Calculated properties

Formula  Symmetry  Method  Result
F4 Np1 O2 Tl2  No. 12  r²SCAN shifted to the HSE06 gap  absorption threshold for vertical transitions at α = 1 μm⁻¹ 4.00 eV; calculated blueshift of the absorption onset from the bandgap 0.10 eV; absorption threshold for vertical transitions at α = 10 μm⁻¹ 5.89 eV; direct-transition absorption coefficient α(589 nm) 0.00 per μm; limiting efficiency of a 0.5-micrometre-thick solar cell based on the direct absorption spectrum 0.0 %
Hf2FeAg  P4/mmm  r2SCAN meta-GGA  volume-normalised absorption cross-section of a small spherical particle in water over 400–700 nm 17 μm²/μm³; volume-normalised absorption cross-section of a small spherical particle in water over 700–1350 nm 7.0 μm²/μm³